According to dielectric-dependent r²SCAN hybrid on r²SCAN geometries, C_Ga at the Ga core of the Frank partial bounding an intrinsic stacking fault in GaAs (space group F-43m, no. 216) (1/3⟨111⟩ partial dislocation, line along ⟨110⟩, fault in the (111) plane, core configuration of lowest energy found, periodic images of the defect 16.0 Å apart along the line) (remark: the same calculation in r2SCAN missed its lab check in Si; includes the potential of a charged line, which depends on the cell) has a defect–dislocation interaction energy at E_F = E_g/2 above the VBM, attraction counted as positive, charge -1 at the core and +1 in bulk of 1.94 eV.